monoclinic Ca6SeSTe4 [C2/m, #12] / DFT-PBEsol / calculated smallest direct gap 1.491 eV
hexagonal FrScTe2 (francium scandium telluride) [P6_3/mmc, #194] / hybrid DFT (HSE06) / calculated smallest direct gap 1.970 eV / hole mass (harmonic mean over directions) 0.370 m_e / shear modulus (Hill average) 17.99 GPa / Young's modulus (Hill average) 45.18 GPa / elastic constant C11 51.57 GPa / elastic constant C12 18.92 GPa
rhombohedral H4SnNCl3 [R3, #146] / sX-LDA / calculated smallest direct gap 2.186 eV
monoclinic K2AgTlI4 (potassium silver thallium iodide) [P2/m, #10] / hybrid DFT (HSE06) / calculated smallest direct gap 3.795 eV
Hf3Sn2SSe9 [P3m1] / vdW-DF2 / calculated smallest direct gap 0.800 eV
MgZnS2 [R3m] / HSE12 / calculated smallest direct gap 4.004 eV
rhombohedral PtPbF6 (platinum lead fluoride) [R-3, #148], keeping the NiPbF6 lattice / DFT (r2SCAN) / calculated smallest direct gap 2.969 eV
rhombohedral AlS (aluminum sulfide) [R-3m, #166] / r2SCAN+rVV10 / calculated smallest direct gap 2.794 eV
orthorhombic YGaAlAs3 (yttrium gallium aluminum arsenide) [C222_1, #20], keeping the InGaAlAs3 lattice / hybrid DFT (HSE06) / calculated smallest direct gap 1.870 eV
tetragonal AlHCl [I4/mmm, #139] / hybrid DFT (HSE06) / calculated smallest direct gap 3.298 eV
hexagonal RbCuSe (rubidium copper selenide) [P6_3/mmc, #194] / r2SCAN+D3(BJ) / calculated smallest direct gap 0.502 eV
tetragonal BiCuSeO [P4/nmm, #129] / TASK / calculated smallest direct gap 1.167 eV